Relaxed structures from a DFT study of these cases:
- N on O's site with added F near the interface of amorphous HfO2 on amorphous In2O3
- N on O's site near the interface of amorphous HfO2 on amorphous In2O3

They can include metastable forms and reference structures, such as a clean host or a free molecule. Learned potentials proposed many of the starting structures, and made any amorphous part.

A periodic cell (Hf40In52NO157, charge +5), relaxed in r2SCAN:
250
Lattice="11 0 0 0 11 0 0 0 26.2338" pbc="T T T"
O 10.912 9.43 -0.003
Hf 6 5.149 0.321
O 4.338 6.284 0.312
O 9.669 6.995 0.328
Hf 7.813 8.029 0.327
In 2.383 5.523 0.393
O 5.855 9.306 0.399
O 1.062 0.853 0.61
In 9.748 0.052 0.683
O 7.748 0.876 0.702
O 10.021 3.992 0.714
O 2.569 3.541 1.049
O 2.591 9.582 1.117
In 4.143 8.146 1.164
O 7.401 6.371 1.547
In 5.914 0.209 1.569
In 0.587 2.781 1.583
O 3.95 1.248 1.734
In 0.635 8.339 1.656
O 8.553 9.388 1.678
In 8.08 2.789 1.896
O 2.272 6.982 1.957
In 9.721 5.565 2.079
O 9.818 1.57 2.224
O 5.497 4.498 2.181
In 2.252 0.198 2.465
O 6.434 1.918 2.82
In 4.119 3.09 2.832
O 0.584 4.513 2.931
O 10.779 7.051 3.121
O 4.898 7.548 3.052
O 0.617 10.01 3.08
O 8.385 4.38 3.297
O 1.369 1.854 3.438
In 6.404 6.035 3.363
O 5.96 10.185 3.534
In 7.968 9.34 3.672
In 1.882 6.128 3.767
In 10.351 0.889 4.103
O 3.125 4.452 4.346
O 7.714 7.384 4.385
In 4.461 8.853 4.588
In 6.347 1.006 4.71
O 4.431 2.161 4.696
O 9.791 9.071 4.708
O 3.013 10.461 4.665
In 1.124 3.522 4.796
O 8.351 0.178 4.87
In 10.018 7.083 5.092
O 2.523 7.728 5.11
In 1.133 9.441 5.095
O 10.195 2.721 5.241
O 6.308 5.115 5.26
In 8.377 3.795 5.409
O 0.721 5.683 5.657
O 0.225 0.212 5.864
In 4.718 3.952 5.89
In 3.331 1.01 6.102
O 6.851 2.572 6.089
O 8.954 5.695 6.16
O 5.301 8.049 6.282
In 7.016 6.78 6.371
O 5.357 0.09 6.458
O 1.784 2.486 6.578
In 9.374 10.017 6.555
O 0.152 8.588 6.769
In 2.357 6.614 6.981
O 7.908 8.585 7.291
In 10.883 1.825 7.361
O 4.05 5.325 7.393
O 4.265 2.444 7.466
In 10.379 5.159 7.647
O 9.361 3.326 7.684
In 5.917 9.441 7.733
In 6.202 1.639 7.853
O 9.875 0.206 8.212
O 1.405 4.976 8.187
O 7.303 5.71 8.404
O 2.967 10.904 8.375
In 2.76 3.444 8.509
O 10.177 6.925 8.723
O 1.983 7.61 8.757
In 0.268 8.86 8.847
N 3.88 10.169 8.849
O 6.866 10.977 8.912
In 5.336 5.632 9.17
In 8.174 7.532 9.196
O 5.757 7.87 9.159
O 1.197 2.175 9.349
O 6.4 3.096 9.289
In 8.331 3.863 9.533
In 0.99 6.094 9.949
O 9.421 9.163 9.897
In 8.667 0.137 10.005
O 10.241 4.65 10.017
O 3.957 4.272 10.081
O 3.89 10.068 10.082
In 2.036 0.669 10.592
O 9.194 2.062 10.648
O 1.044 9.912 10.566
In 5.345 2.85 11.119
In 0.123 3.053 11.052
In 5.191 8.143 11.14
O 7.611 7.63 11.23
O 3.182 7.396 11.307
O 3.626 1.656 11.378
O 5.487 6.058 11.362
O 7.445 4.291 11.461
O 0.196 7.223 11.499
O 1.543 4.8 11.596
In 9.419 8.41 11.94
O 6.587 1.423 12.03
In 3.555 5.45 12.006
In 1.698 8.598 12.073
O 8.575 10.433 12.144
O 1.002 1.589 12.427
In 8.214 2.707 12.521
In 7.343 6.045 12.588
O 10.155 3.704 12.917
In 10.94 5.613 12.934
O 4.515 3.741 12.999
O 5.574 8.952 13.017
In 6.68 10.678 13.115
In 2.872 2.407 13.226
O 9.234 6.817 13.405
O 10.975 9.071 13.362
O 2.983 9.135 13.583
In 9.93 10.812 13.744
O 9.132 1.662 14.078
O 3.838 6.104 14.112
O 1.552 3.857 14.229
O 7.072 3.447 14.278
O 6.496 6.08 14.484
O 3.588 1.053 14.634
Hf 10.993 2.674 14.643
O 0.655 6.4 14.733
Hf 4.399 8.145 14.736
O 8.723 9.305 14.744
Hf 5.336 4.355 14.853
In 2.136 10.504 14.865
O 6.779 0.414 15.101
O 0.39 0.606 15.064
Hf 10.357 8 15.231
Hf 2.335 5.512 15.512
Hf 7.846 2.244 15.735
O 9.606 3.656 15.72
O 6.128 8.471 15.713
O 1.121 8.848 15.719
O 3.532 3.873 15.887
O 3.778 9.769 16.088
Hf 4.838 0.649 16.254
O 9.127 6.529 16.273
O 3.271 7.203 16.291
O 5.829 2.601 16.378
Hf 7.069 6.865 16.405
Hf 7.983 10.053 16.503
O 9.066 0.805 16.584
O 0.818 2.434 16.621
O 5.667 5.367 16.691
O 9.97 9.351 16.946
Hf 9.312 4.768 17.367
O 1.681 5.06 17.368
Hf 2.206 8.54 17.391
Hf 0.006 0.781 17.463
O 6.193 10.726 17.481
O 7.991 3.236 17.578
O 3.584 1.193 17.673
Hf 2.49 3.127 17.678
O 7.708 8.37 17.722
O 1.456 10.43 17.87
Hf 6.175 4.001 18.041
O 0.607 7.478 18.122
O 7.563 5.645 18.251
O 4.316 3.496 18.561
O 10.555 4.458 18.833
Hf 9.888 8.611 18.854
O 8.439 10.344 18.853
O 1.424 1.671 18.983
O 10.001 1.552 19.083
Hf 6.522 9.67 19.149
O 3.121 9.05 19.19
Hf 2.864 0.142 19.403
Hf 1.172 5.817 19.374
O 5.791 7.843 19.379
O 3.103 6.27 19.558
O 2.069 3.884 19.658
O 9.003 7.182 19.911
O 4.927 10.717 19.933
O 6.104 4.409 20.121
Hf 0.175 2.916 20.174
Hf 7.097 6.378 20.227
O 10.481 9.884 20.279
Hf 8.909 0.544 20.486
Hf 4.055 3.646 20.542
Hf 3.989 7.665 20.496
O 7.194 1.761 20.663
O 0.466 7.389 20.652
O 3.63 1.681 20.835
O 7.171 10.192 21.111
O 0.243 4.864 21.244
O 1.904 10.721 21.235
O 8.397 5.083 21.272
O 9.554 2.428 21.431
O 5.442 6.617 21.467
Hf 5.615 0.733 21.561
Hf 0.816 9.063 21.749
Hf 9.872 6.478 21.831
Hf 7.431 3.463 21.872
O 1.058 2.405 22.014
O 3.161 4.678 21.994
O 7.777 7.529 22.038
O 2.745 8.075 22.039
O 5.361 2.821 22.198
O 9.34 0.045 22.434
O 10.005 8.435 22.666
Hf 2.52 1.055 22.803
O 4.272 10.874 22.78
Hf 8.081 9.456 22.931
Hf 1.324 4.369 23.028
O 0.698 6.417 23.242
Hf 10.272 1.691 23.327
O 6.457 4.766 23.266
Hf 6.375 6.811 23.381
O 6.798 0.319 23.55
O 8.278 2.863 23.637
Hf 4.43 4.348 23.626
O 6.177 8.844 23.669
O 2.962 2.789 23.817
O 4.454 6.438 23.796
O 0.869 0.502 23.852
O 9.281 6.126 23.884
O 1.127 8.941 23.876
Hf 2.596 7.29 23.969
O 10.876 3.522 24.14
O 2.522 5.169 24.527
Hf 5.029 10.248 24.599
Hf 10.503 7.681 24.721
O 3.186 0.432 24.89
O 8.639 8.834 24.859
O 3.483 8.883 24.988
O 9.368 1.054 25.061
Hf 7.391 1.627 25.067
In 9.183 4.427 25.052
O 6.85 6.599 25.365
Hf 1.716 10.192 25.443
O 4.894 3.771 25.506
O 5.506 0.966 25.712
O 1.301 7.18 25.742
In 3.577 2.164 25.956
O 7.478 3.582 26.16

A periodic cell (Hf40In52NO157, charge +3), relaxed in r2SCAN:
250
Lattice="11 0 0 0 11 0 0 0 26.2338" pbc="T T T"
Hf 5.985 5.167 0.313
O 4.317 6.29 0.279
O 9.626 6.955 0.286
Hf 7.8 8.025 0.321
In 2.358 5.52 0.398
O 5.836 9.307 0.363
O 1.041 0.827 0.59
In 9.746 0.052 0.683
O 7.734 0.876 0.689
O 10.053 4.001 0.685
O 2.56 3.532 1.011
O 2.585 9.587 1.102
In 4.137 8.138 1.187
O 7.31 6.423 1.52
In 5.905 0.205 1.567
In 0.593 2.77 1.573
O 3.948 1.248 1.711
In 0.645 8.368 1.677
O 8.544 9.388 1.65
In 8.06 2.798 1.895
O 2.272 6.989 1.947
In 9.783 5.546 2.086
O 9.806 1.586 2.2
O 5.501 4.496 2.158
In 2.274 0.193 2.494
O 6.417 1.923 2.814
In 4.139 3.081 2.839
O 0.613 4.523 2.908
O 10.784 7.066 3.11
O 4.879 7.532 3.061
O 0.597 10.039 3.061
O 8.376 4.412 3.255
O 1.358 1.861 3.422
In 6.401 6.035 3.364
O 5.958 10.182 3.513
In 7.963 9.341 3.66
In 1.919 6.137 3.777
In 10.335 0.897 4.093
O 3.143 4.444 4.332
O 7.705 7.389 4.375
In 4.461 8.853 4.597
O 3.01 10.469 4.612
In 6.338 0.999 4.717
O 4.431 2.144 4.7
O 9.784 9.09 4.683
In 1.127 3.529 4.796
O 8.338 0.189 4.862
In 10.036 7.105 5.101
O 2.528 7.738 5.118
In 1.13 9.448 5.085
O 10.181 2.735 5.218
O 6.316 5.101 5.252
In 8.36 3.802 5.385
O 0.73 5.674 5.657
O 0.216 0.218 5.856
In 4.722 3.94 5.9
In 3.32 0.999 6.105
O 6.847 2.57 6.095
O 8.948 5.698 6.141
O 5.294 8.033 6.292
In 7.02 6.776 6.364
O 5.341 0.068 6.465
In 9.359 10.025 6.54
O 1.782 2.49 6.587
O 0.129 8.567 6.742
In 2.379 6.628 7
O 7.912 8.58 7.292
In 10.888 1.819 7.364
O 4.056 5.309 7.417
O 4.266 2.426 7.482
In 10.397 5.161 7.598
O 9.388 3.323 7.708
In 5.923 9.43 7.737
In 6.206 1.633 7.862
O 9.941 0.157 8.233
O 1.408 4.983 8.202
O 7.329 5.68 8.427
In 2.763 3.449 8.507
O 3.017 10.901 8.506
O 10.179 6.908 8.722
O 1.963 7.63 8.775
In 0.254 8.886 8.821
O 6.878 10.969 8.921
N 3.924 10.15 8.953
In 5.354 5.604 9.175
In 8.175 7.519 9.196
O 5.787 7.849 9.162
O 6.411 3.079 9.319
O 1.208 2.182 9.388
In 8.342 3.881 9.534
In 0.952 6.094 9.947
O 9.42 9.144 9.907
In 8.686 0.131 9.992
O 3.963 4.251 10.107
O 10.238 4.661 10.086
O 3.946 10.031 10.19
In 2.038 0.665 10.601
O 1.023 9.925 10.595
O 9.203 2.052 10.669
In 5.332 2.825 11.125
In 0.125 3.05 11.073
In 5.224 8.136 11.144
O 7.612 7.636 11.25
O 3.212 7.401 11.333
O 3.61 1.635 11.436
O 5.5 6.047 11.382
O 7.464 4.296 11.48
O 0.207 7.226 11.522
O 1.548 4.802 11.619
In 9.433 8.41 11.936
In 3.56 5.444 11.994
O 6.573 1.422 12.074
In 1.718 8.601 12.059
O 8.585 10.432 12.146
O 0.963 1.597 12.528
In 8.214 2.701 12.52
In 7.356 6.045 12.596
O 10.149 3.709 12.948
In 10.942 5.613 12.934
O 4.516 3.737 13.021
O 5.583 8.938 13.047
In 6.697 10.66 13.123
In 2.867 2.417 13.254
O 9.246 6.834 13.428
O 10.99 9.074 13.374
O 2.985 9.129 13.6
In 9.955 10.824 13.717
O 9.125 1.655 14.088
O 3.852 6.1 14.126
O 7.077 3.461 14.294
O 1.553 3.868 14.254
O 6.507 6.09 14.499
Hf 0.001 2.662 14.631
O 3.572 1.056 14.662
O 0.655 6.402 14.744
Hf 4.408 8.142 14.732
O 8.725 9.321 14.746
Hf 5.337 4.367 14.852
In 2.128 10.498 14.865
O 6.774 0.414 15.114
O 0.374 0.588 15.108
Hf 10.357 8.003 15.219
Hf 2.336 5.515 15.511
Hf 7.845 2.244 15.736
O 9.613 3.646 15.727
O 6.126 8.475 15.738
O 1.122 8.842 15.726
O 3.536 3.875 15.897
O 3.776 9.768 16.097
Hf 4.837 0.644 16.258
O 9.128 6.532 16.276
O 3.274 7.201 16.299
O 5.828 2.598 16.387
Hf 7.069 6.867 16.413
Hf 7.986 10.059 16.503
O 9.057 0.812 16.601
O 0.827 2.433 16.621
O 5.661 5.373 16.7
O 9.977 9.368 16.945
Hf 9.315 4.767 17.357
O 1.68 5.059 17.367
Hf 2.209 8.537 17.39
Hf 0.008 0.775 17.45
O 6.191 10.724 17.489
O 7.99 3.24 17.579
O 3.591 1.193 17.684
Hf 2.491 3.128 17.673
O 7.728 8.372 17.727
O 1.459 10.43 17.871
Hf 6.173 4.001 18.038
O 0.602 7.478 18.119
O 7.564 5.645 18.249
O 4.317 3.495 18.562
O 10.554 4.457 18.825
Hf 9.886 8.614 18.845
O 8.438 10.349 18.851
O 1.425 1.67 18.982
O 10.003 1.553 19.078
O 3.121 9.055 19.188
Hf 6.523 9.669 19.15
Hf 2.864 0.142 19.402
Hf 1.168 5.817 19.369
O 5.788 7.841 19.359
O 3.095 6.285 19.54
O 2.07 3.886 19.651
O 9.004 7.183 19.902
O 4.926 10.706 19.942
O 6.103 4.408 20.117
Hf 0.176 2.915 20.167
Hf 7.097 6.378 20.22
O 10.48 9.884 20.27
Hf 8.909 0.548 20.479
Hf 4.058 3.634 20.541
Hf 3.984 7.67 20.489
O 0.467 7.39 20.645
O 7.191 1.761 20.651
O 3.627 1.676 20.831
O 7.174 10.194 21.103
O 0.245 4.866 21.23
O 1.898 10.721 21.231
O 8.401 5.081 21.252
O 9.55 2.433 21.422
O 5.437 6.623 21.446
Hf 5.621 0.726 21.572
Hf 0.814 9.062 21.747
Hf 9.872 6.478 21.822
Hf 7.432 3.464 21.862
O 1.056 2.406 22.001
O 3.161 4.682 21.974
O 7.771 7.53 22.021
O 2.741 8.077 22.03
O 5.361 2.813 22.19
O 9.34 0.049 22.423
O 10.001 8.436 22.65
Hf 2.515 1.053 22.803
O 4.265 10.874 22.774
Hf 8.081 9.46 22.926
Hf 1.325 4.371 23.019
O 6.446 4.776 23.223
O 0.697 6.419 23.223
Hf 10.262 1.7 23.326
Hf 6.366 6.821 23.367
O 6.798 0.328 23.531
O 8.271 2.872 23.627
Hf 4.425 4.356 23.616
O 6.164 8.854 23.639
O 0.857 0.512 23.844
O 2.958 2.795 23.794
O 4.446 6.445 23.772
O 9.28 6.125 23.853
O 1.118 8.947 23.868
Hf 2.587 7.293 23.971
O 10.866 3.534 24.117
O 2.521 5.171 24.512
Hf 5.018 10.239 24.604
Hf 10.492 7.683 24.718
O 8.627 8.834 24.834
O 3.175 0.436 24.877
O 9.357 1.052 25.048
O 3.47 8.889 24.97
Hf 7.382 1.639 25.065
In 9.183 4.453 25.06
O 6.853 6.589 25.326
O 4.905 3.769 25.478
Hf 1.701 10.203 25.452
O 5.499 0.969 25.687
O 1.288 7.169 25.722
In 3.585 2.166 25.95
O 7.478 3.592 26.147
O 10.896 9.406 26.217

A periodic cell (Hf40In52NO157, charge +7), relaxed in HSE06:
250
Lattice="11 0 0 0 11 0 0 0 26.2338" pbc="T T T"
O 7.804 3.72 0.041
O 10.964 9.419 0.044
In 2.082 5.431 0.341
O 9.574 6.909 0.253
Hf 7.843 8.061 0.253
O 5.89 9.441 0.331
O 0.012 4.467 0.434
Hf 5.891 5.301 0.393
O 4.129 6.266 0.431
In 9.822 0.121 0.642
O 1.17 0.79 0.665
O 7.806 0.993 0.799
In 4.243 8.244 0.944
O 2.751 3.522 1.115
O 2.529 9.444 1.213
In 5.96 0.249 1.537
O 8.661 9.464 1.509
In 0.787 2.764 1.621
O 6.885 6.918 1.618
O 3.956 1.14 1.692
In 0.626 8.424 1.802
In 10.214 5.626 2.036
O 10.004 1.695 2.064
In 8.094 2.768 2.142
O 1.664 6.615 2.079
O 5.55 4.598 2.237
In 2.332 0.13 2.529
O 6.19 2.018 2.695
In 4.255 3.019 2.793
O 8.532 4.69 2.855
O 4.476 7.708 3.013
O 0.404 4.273 3.073
O 10.24 7.44 3.135
O 0.634 10.024 3.27
In 6.888 5.853 3.359
In 8.2 9.109 3.424
O 6.283 10.208 3.488
O 1.512 1.786 3.582
In 3.012 6.375 3.596
In 10.41 1.014 4.018
O 8.334 2.052 4.196
O 3.277 4.454 4.295
O 3.248 10.403 4.522
In 6.5 1.143 4.63
O 7.926 7.426 4.56
In 4.812 9.025 4.562
O 9.127 10.477 4.641
O 4.481 2.093 4.765
In 1.213 3.715 4.827
In 10.09 6.852 5.124
O 6.135 5.302 5.166
O 2.538 7.631 5.241
In 1.349 9.397 5.157
O 10.534 2.482 5.5
In 8.588 3.392 5.748
In 2.991 1.107 5.887
In 4.861 3.874 5.871
O 0.648 5.566 5.907
O 8.932 5.429 6.18
O 5.463 8.104 6.244
O 10.62 8.622 6.169
O 1.183 0.142 6.269
O 6.656 2.728 6.338
In 7.054 6.655 6.411
O 6.655 10.866 6.373
O 1.887 2.837 6.626
In 8.691 10.052 6.568
In 2.327 6.462 6.99
In 0.111 1.64 7.379
O 4.018 5.094 7.392
O 7.926 8.319 7.507
O 4.078 1.777 7.622
In 10.481 4.981 7.728
O 9.445 3.108 7.773
O 3.78 9.969 7.835
In 6.118 1.36 7.891
In 6.004 9.235 7.924
O 9.944 10.923 8.015
In 0.012 8.937 8.271
In 2.837 3.393 8.447
O 7.17 5.638 8.436
O 1.811 7.902 8.421
O 1.482 5.063 8.504
O 10.355 6.901 8.517
N 3.253 10.229 8.901
O 2.047 10.574 8.93
O 6.961 10.773 9.049
O 5.171 7.784 9.13
In 5.214 5.638 9.168
O 1.141 2.222 9.333
O 6.219 2.817 9.303
In 8.468 7.206 9.259
In 8.056 3.696 9.42
O 9.757 4.802 9.897
O 9.635 9 9.927
In 1.097 6.54 9.971
O 3.874 10.248 9.98
In 8.888 10.959 10.039
O 3.949 4.12 10.081
O 9.064 2.017 10.544
In 10.906 3.28 10.683
In 1.857 0.773 10.754
O 7.577 7.496 11.05
In 4.738 8.16 11.085
O 0.046 0.113 11.187
In 5.264 2.716 11.186
O 2.753 7.325 11.186
O 5.205 6.113 11.274
O 7.171 4.072 11.429
O 1.287 4.797 11.449
O 3.31 1.741 11.688
O 0.063 7.171 11.682
In 3.349 5.252 11.847
In 9.257 8.225 12.077
O 6.483 1.358 12.203
O 8.503 10.231 12.218
In 7.058 5.928 12.34
In 8.202 2.582 12.475
O 10.237 3.41 12.744
In 10.681 5.427 12.927
O 5.575 8.855 12.861
O 4.508 3.766 12.997
In 1.598 7.828 12.96
In 10.333 10.932 13.084
O 8.889 6.426 13.244
In 6.658 10.585 13.18
In 2.972 2.471 13.641
O 3.097 9.038 13.565
O 10.723 8.97 13.632
O 3.18 6.258 13.706
O 1.116 0.946 13.863
O 9.269 1.477 14.038
O 5.856 6.112 14.067
O 1.427 3.86 14.219
O 7.263 3.431 14.268
Hf 4.569 7.763 14.474
O 0.613 6.52 14.57
O 3.943 0.989 14.655
Hf 10.99 2.558 14.699
Hf 5.481 4.222 14.815
In 2.417 10.534 14.787
O 6.961 0.31 15.176
O 8.533 8.667 15.279
Hf 2.264 5.487 15.444
Hf 10.486 8.083 15.559
Hf 7.944 2.191 15.735
O 3.584 3.894 15.653
O 5.95 8.303 15.717
O 9.671 3.604 15.751
O 1.26 9.1 15.753
O 3.291 7.129 16.118
O 5.915 2.585 16.33
O 3.782 9.896 16.332
Hf 4.973 0.595 16.393
O 6.059 5.346 16.448
O 9.388 6.459 16.388
Hf 7.348 7.095 16.38
O 9.319 0.844 16.543
O 0.985 1.964 16.456
Hf 8.168 10.127 16.66
O 10.153 9.494 17.141
O 1.653 4.902 17.271
Hf 9.353 4.722 17.424
Hf 2.486 8.622 17.36
O 8.019 3.182 17.585
O 6.393 10.789 17.574
Hf 0.058 0.646 17.723
Hf 2.538 3.036 17.709
O 3.685 1.237 17.754
O 7.679 8.423 17.779
Hf 6.258 4.07 17.98
O 0.761 7.458 17.956
O 1.505 10.309 18.172
O 7.662 5.678 18.258
O 4.343 3.645 18.441
O 10.632 4.453 18.843
O 8.582 10.363 18.919
O 1.486 1.692 18.991
Hf 10.233 8.619 19.048
O 10.065 1.619 19.158
O 3.341 9.04 19.198
Hf 1.261 5.828 19.284
Hf 6.64 9.701 19.253
Hf 2.995 0.137 19.492
O 3.178 6.276 19.498
O 5.886 7.896 19.495
O 2.146 3.899 19.615
O 9.091 7.275 19.92
O 6.163 4.454 20.042
O 5.047 10.782 19.965
Hf 0.258 2.97 20.229
Hf 7.191 6.41 20.231
O 10.626 10.005 20.392
Hf 4.152 3.718 20.492
O 0.542 7.526 20.503
Hf 4.069 7.625 20.527
Hf 8.971 0.609 20.571
O 7.291 1.83 20.716
O 3.739 1.753 20.802
O 0.356 4.959 21.183
O 7.266 10.28 21.151
O 8.485 5.139 21.27
O 2.039 10.754 21.295
O 9.655 2.484 21.473
O 5.517 6.571 21.483
Hf 5.693 0.833 21.593
Hf 9.947 6.541 21.839
Hf 0.955 9.103 21.814
Hf 7.525 3.526 21.93
O 1.173 2.475 22.031
O 3.256 4.694 21.972
O 7.845 7.584 22.04
O 2.837 8.092 22.055
O 5.441 2.906 22.173
O 9.395 0.117 22.496
O 10.103 8.49 22.654
O 4.343 10.969 22.793
Hf 2.583 1.116 22.871
Hf 1.4 4.453 22.989
Hf 8.143 9.524 22.96
O 0.801 6.517 23.153
O 6.534 4.816 23.258
Hf 10.322 1.772 23.382
Hf 6.446 6.85 23.376
O 6.859 0.387 23.608
Hf 4.516 4.386 23.625
O 8.34 2.901 23.654
O 6.247 8.889 23.68
O 4.531 6.469 23.842
O 0.936 0.592 23.914
O 3.099 2.82 23.866
O 9.391 6.197 23.857
O 1.227 9.024 23.896
O 10.909 3.635 24.048
Hf 2.674 7.326 24.023
O 2.573 5.202 24.498
Hf 5.146 10.366 24.582
Hf 10.567 7.766 24.709
O 8.731 8.911 24.826
O 3.267 0.443 24.934
O 9.424 1.151 25.108
O 3.578 8.912 25.068
Hf 7.478 1.808 25.17
In 9.413 4.614 25.201
O 6.869 6.607 25.367
O 5.068 3.821 25.51
Hf 1.784 10.222 25.523
O 5.593 1.087 25.706
O 1.338 7.231 25.68
In 3.702 2.201 25.964

A periodic cell (Hf40In52NO157, charge +6, net moment 1 μB), relaxed in HSE06:
250
Lattice="11 0 0 0 11 0 0 0 26.2338" pbc="T T T"
O 7.808 3.707 0.042
O 10.962 9.406 0.043
In 2.077 5.419 0.344
O 9.575 6.899 0.257
Hf 7.841 8.048 0.265
O 5.892 9.427 0.329
O 0.008 4.462 0.438
Hf 5.892 5.291 0.403
O 4.13 6.255 0.424
In 9.824 0.11 0.648
O 1.169 0.778 0.649
O 7.81 0.974 0.793
In 4.237 8.233 0.938
O 2.751 3.514 1.109
O 2.529 9.44 1.208
In 5.964 0.238 1.539
O 8.662 9.448 1.515
In 0.787 2.754 1.625
O 6.895 6.894 1.629
O 3.959 1.128 1.685
In 0.623 8.416 1.808
O 10.009 1.678 2.067
In 10.211 5.621 2.051
O 1.664 6.612 2.072
In 8.107 2.75 2.151
O 5.54 4.591 2.242
In 2.336 0.122 2.535
O 6.199 2.01 2.684
In 4.256 3.006 2.808
O 8.529 4.678 2.858
O 4.47 7.69 2.997
O 0.416 4.278 3.067
O 10.239 7.435 3.154
O 0.635 10.01 3.26
In 6.877 5.827 3.383
In 8.201 9.088 3.432
O 1.503 1.788 3.537
O 6.285 10.193 3.478
In 3.01 6.354 3.592
In 10.427 1.003 4.039
O 8.348 2.035 4.192
O 3.283 4.439 4.293
In 4.799 9.015 4.539
O 3.242 10.393 4.516
In 6.509 1.135 4.63
O 7.916 7.407 4.568
O 9.138 10.454 4.639
O 4.484 2.052 4.739
In 1.217 3.714 4.826
O 6.145 5.238 5.193
In 10.09 6.853 5.154
O 2.517 7.621 5.215
In 1.338 9.386 5.155
O 10.533 2.502 5.493
In 8.596 3.395 5.748
In 3.012 1.078 5.923
In 4.856 3.799 5.933
O 0.633 5.558 5.908
O 1.135 0.183 6.162
O 8.925 5.437 6.205
O 5.437 8.059 6.2
O 10.627 8.62 6.217
O 6.692 2.692 6.321
In 7.036 6.634 6.425
O 6.646 10.857 6.368
O 1.912 2.83 6.586
In 8.696 10.047 6.573
In 2.337 6.435 6.965
In 0.123 1.653 7.372
O 4.036 5.131 7.393
O 4.177 2.001 7.498
O 7.863 8.354 7.499
O 9.43 3.112 7.769
In 10.464 4.975 7.775
O 3.816 10.163 7.792
In 6.137 1.374 7.898
In 5.879 9.266 7.856
O 9.905 10.966 8.006
In 0.086 8.963 8.319
In 2.844 3.441 8.432
O 1.801 7.786 8.422
O 1.472 5.042 8.467
O 7.193 5.663 8.48
O 10.307 6.902 8.587
N 3.111 9.933 8.845
O 1.874 10.418 8.831
O 5.18 7.807 9.125
O 6.871 10.757 9.057
O 1.235 2.204 9.228
In 5.221 5.689 9.189
In 8.424 7.324 9.244
O 6.27 2.818 9.321
In 8.103 3.726 9.466
O 9.911 4.648 9.972
In 1.069 6.444 9.979
O 9.717 9.122 9.972
O 3.68 10.161 10.039
In 8.752 10.984 9.988
O 3.984 4.161 10.076
In 2.086 0.707 10.534
O 8.963 1.986 10.56
In 10.958 3.003 10.767
In 4.611 8.265 11.043
O 7.608 7.569 11.057
In 5.287 2.738 11.183
O 2.706 7.295 11.193
O 0.227 0.779 11.321
O 5.187 6.21 11.299
O 7.176 4.122 11.455
O 1.313 4.731 11.469
O 3.379 1.766 11.646
O 0.049 7.164 11.662
In 3.359 5.257 11.849
In 9.28 8.263 12.086
O 6.482 1.378 12.238
O 8.544 10.287 12.2
In 7.041 6.001 12.331
In 8.187 2.607 12.508
O 10.218 3.402 12.799
In 10.653 5.409 12.833
O 5.565 8.878 12.841
In 10.382 0.017 13.018
O 4.507 3.779 13.021
In 1.588 7.803 12.959
O 8.892 6.456 13.239
In 6.677 10.589 13.174
O 3.088 9.032 13.545
In 2.958 2.436 13.577
O 10.753 9.036 13.577
O 3.206 6.251 13.723
O 1.114 0.94 13.995
O 9.267 1.48 14.07
O 5.894 6.131 14.102
O 1.462 3.838 14.233
O 7.257 3.442 14.298
Hf 4.575 7.771 14.443
O 0.602 6.516 14.53
O 3.944 0.997 14.653
Hf 10.989 2.578 14.716
Hf 5.468 4.228 14.827
In 2.422 10.514 14.794
O 6.96 0.315 15.178
O 8.521 8.682 15.231
Hf 2.263 5.486 15.437
Hf 10.468 8.085 15.505
O 3.593 3.92 15.712
O 5.939 8.332 15.701
O 1.254 9.062 15.74
Hf 7.949 2.195 15.751
O 9.666 3.613 15.776
O 3.293 7.137 16.114
O 5.914 2.589 16.346
Hf 7.325 7.097 16.336
O 3.771 9.908 16.345
Hf 4.972 0.607 16.386
O 9.379 6.478 16.38
O 0.965 2.022 16.513
O 6.054 5.356 16.465
O 9.313 0.841 16.571
Hf 8.165 10.123 16.641
O 10.139 9.458 17.116
O 1.649 4.927 17.279
Hf 9.349 4.742 17.432
Hf 2.479 8.611 17.351
O 8.021 3.192 17.602
O 6.399 10.803 17.573
Hf 0.06 0.666 17.728
Hf 2.539 3.054 17.706
O 7.649 8.423 17.744
O 3.68 1.245 17.752
Hf 6.259 4.075 17.988
O 0.774 7.459 17.988
O 1.494 10.31 18.159
O 7.66 5.683 18.269
O 4.349 3.642 18.459
O 10.629 4.459 18.852
O 8.595 10.34 18.919
O 1.489 1.688 19.013
Hf 10.239 8.622 19.038
O 10.061 1.621 19.168
O 3.33 9.036 19.196
Hf 6.644 9.697 19.238
Hf 1.265 5.829 19.291
Hf 2.991 0.137 19.48
O 3.185 6.269 19.519
O 5.888 7.896 19.497
O 2.146 3.899 19.618
O 9.089 7.285 19.914
O 5.046 10.775 19.958
O 6.169 4.451 20.057
Hf 0.259 2.97 20.231
Hf 7.193 6.411 20.232
O 10.632 10.004 20.394
Hf 4.154 3.713 20.498
O 0.537 7.521 20.52
Hf 4.072 7.632 20.529
Hf 8.974 0.597 20.572
O 7.294 1.822 20.716
O 3.743 1.745 20.805
O 7.267 10.271 21.146
O 0.355 4.954 21.193
O 8.49 5.138 21.269
O 2.045 10.748 21.294
O 9.655 2.478 21.478
O 5.519 6.577 21.486
Hf 5.693 0.824 21.585
Hf 9.948 6.542 21.841
Hf 0.955 9.102 21.818
Hf 7.527 3.522 21.925
O 1.176 2.472 22.033
O 3.256 4.685 21.98
O 7.851 7.577 22.045
O 2.838 8.09 22.06
O 5.444 2.896 22.176
O 9.395 0.11 22.497
O 10.103 8.489 22.661
O 4.349 10.963 22.791
Hf 2.586 1.108 22.868
Hf 1.399 4.448 22.992
Hf 8.14 9.519 22.964
O 0.801 6.511 23.158
O 6.535 4.811 23.253
Hf 10.322 1.767 23.383
Hf 6.447 6.842 23.379
O 6.867 0.37 23.611
Hf 4.518 4.377 23.631
O 8.338 2.891 23.652
O 6.241 8.88 23.673
O 4.531 6.46 23.843
O 0.937 0.584 23.905
O 3.103 2.809 23.87
O 9.393 6.19 23.86
O 1.227 9.017 23.899
Hf 2.674 7.318 24.025
O 10.909 3.628 24.053
O 2.574 5.193 24.5
Hf 5.147 10.357 24.583
Hf 10.567 7.761 24.713
O 8.722 8.898 24.829
O 3.269 0.432 24.929
O 9.429 1.142 25.108
O 3.581 8.903 25.067
Hf 7.482 1.798 25.172
In 9.415 4.61 25.21
O 6.866 6.598 25.371
O 5.075 3.81 25.512
Hf 1.783 10.218 25.527
O 5.596 1.078 25.703
O 1.339 7.221 25.679
In 3.705 2.19 25.969
